revPBE gives a two-dimensional crystal of ordered Sn0.25Ge0.75S1.25Se0.75 (remark: doubtful: it includes the strain energy of another functional's geometry) a ΔE_mix vs. isostructural 2D Sn4S5Se3 and 2D Ge4S5Se3 of 14.90 meV atom⁻¹. PBEsol gives a two-dimensional crystal of ordered Sn0.5Ge0.5S1.25Se0.75 a ΔE_mix vs. isostructural 2D Sn4S5Se3 and 2D Ge4S5Se3 of 17.94 meV atom⁻¹.